DFT results

Calculations on [Al(CH3CH(CH2)CH3)2Br] adsorbed on a γ-TiAl(110) slab terminated by Al atoms with rev-vdW-DF2 (remark: some starts fell apart, so it may be short-lived) yield a shortest bond from adsorbate Al to surface Al of 2.66 Å, a shortest bond from adsorbate Al to surface Ti of 2.88 Å, a shortest bond from adsorbate Br to surface Al of 2.51 Å, a shortest bond from adsorbate C to surface Al of 2.33 Å, a Al-Br bond length within the adsorbate of 2.67 Å and a longest Al-C bond length within the adsorbate of 2.16 Å. Calculations on Al(C2H5)2 on the Al/Sc-terminated (111) surface of Al3Sc with rev-vdW-DF2 yield a shortest bond from adsorbate Al to surface Al of 2.68 Å, a shortest bond from adsorbate Al to surface Sc of 2.83 Å, a shortest bond from adsorbate C to surface Sc of 2.72 Å, a shortest bond from adsorbate H to surface Sc of 2.27 Å, a longest Al-C bond length within the adsorbate of 2.03 Å and a C-C bond length within the adsorbate of 1.54 Å. With rev-vdW-DF2, we obtain for AlH(ads) on RuAl(100) with Al termination a shortest bond from adsorbate Al to surface Al of 2.75 Å, a shortest bond from adsorbate H to surface Al of 1.75 Å and a Al-H bond length within the adsorbate of 1.77 Å. With rev-vdW-DF2, we obtain for AlHI2/θ-CuAl2(001) (Al-terminated) a shortest bond from adsorbate Al to surface Al of 2.56 Å, a shortest bond from adsorbate H to surface Al of 1.76 Å, a shortest bond from adsorbate I to surface Al of 3.13 Å, a Al-H bond length within the adsorbate of 1.73 Å and a Al-I bond length within the adsorbate of 2.59 Å.